AlN, Ni incorporated on the Al sublattice (Ni_Al), charge -1, spin 1, about Cs symmetry, nucleus: Ni with 4 N at 2.01 to 2.03 Å, part of the defect and with the most spin; PBEsol on HSE06 geometries (remark: transition-metal guests' couplings missed their lab check; much of the isotropic part may be the PAW potential's error; the orbital term is left out, and may be large); isotropic ⁶¹Ni hyperfine coupling a 36.0 MHz
HfSiO4 [I41/amd], Ni on Hf's site, charge -1, spin 3/2, about Cs symmetry, nucleus: Ni with 6 O at 1.99 to 2.13 Å, part of the defect and with the most spin; DD-PBE0 on HSE06 geometries (remark: transition-metal guests' couplings missed their lab check; much of the isotropic part may be the PAW potential's error; the orbital term is left out, and may be large); isotropic ⁶¹Ni hyperfine coupling a 74.5 MHz